We ran SevenNet-0+D3(BJ) (machine-learned potential) on CsRbCa₂AsSb [No. 99] and found that its atomic volume is 38 Å3/atom.
We ran r²SCAN on MoSi [No. 198] (remark: without LO-TO splitting) and found that its highest optical phonon frequency at Γ is 436 cm⁻¹.